{"formula": "decomposition of adsorbed Al(CH₃)₂F to adsorbed Al(CH₃)F and adsorbed CH₃ on the Mo(321) surface", "xc": "optB88-vdW//rev-vdW-DF2", "remark": "the same calculation in rev-vdW-DF2 missed its lab check", "forward activation barrier from the adsorbed reactant [eV]": 0.04, "transition-state energy referenced to the vapor-phase reactant [eV]": -2.28}